According to r2SCAN+SOC, PdRhSe3 (R-3) has a calculated bandgap of 0.00 eV.
According to LDA, a film, in (100) orientation, of La3Pd (thickness t ≈ 7 Å) has a calculated bandgap of 0.00 eV.
At the LDA level, a (11-20)-oriented Y3Sc2 surface (#166) (6.8 Å thick film) shows a calculated bandgap of 0.00 eV.
According to HSE06, the (101) surface of Pt4AgCu5 (P4/mmm) (8.1 Å film) has a calculated bandgap of 0.00 eV.
At the HSE06 level, MnAu6Ag2 (#12) shows a calculated bandgap of 0.00 eV.
At the r2SCAN level, a (110)-oriented RhGaSb surface (#216) (4.3 Å thick film) shows a calculated bandgap of 0.00 eV.
At the GAM level, Pb3ZnSSe3 (#38) (remark: doubtful: it relaxed to a cell whose proportions differ from the given one's by over 8%) shows a calculated bandgap of 0.91 eV.
According to HSE06, the (100) surface of Zr4RhGa (I422) (13.3 Å film) has a calculated bandgap of 0.00 eV.
According to HSE06, Ag2SiSe3 (#14) has a calculated bandgap of 1.71 eV.
When bulk Ti0.625Mo0.375 (alloy, bcc, Im-3m) is measured, the band gap is 0 eV (a metal, no gap). According to HSE06, the (110) surface of Ti5Mo3 (P4/mmm) (11.2 Å film) has a calculated bandgap of 0.00 eV.
In experiments on bulk USb (NaCl type, Fm-3m), the band gap is 0 eV (metallic, no gap). At the PBEsol+SOC level, a (001)-oriented B1 USb surface (15.2 Å thick film) shows a calculated bandgap of 0.00 eV.
At the HSE06 level, a (100)-oriented HfNb2Si2 surface (#127) (10.2 Å thick film) shows a calculated bandgap of 0.00 eV.
According to PBEsol+DMFT, the (110) surface of Cr2Mn3Al (P4/mmm) (4.0 Å film) has a calculated bandgap of 0.00 eV.
According to HSE06, the (11-20) surface of YSc2Pd4Zn (R-3m) (11.4 Å film) has a calculated bandgap of 0.00 eV.
At the HISS level, a (110)-oriented NbRu3Co2Al4 surface (#99) (8.5 Å thick film) shows a calculated bandgap of 0.00 eV.
At the PBEsol+DMFT level, FeCoPt4Ni2 (#139) shows a calculated bandgap of 0.00 eV.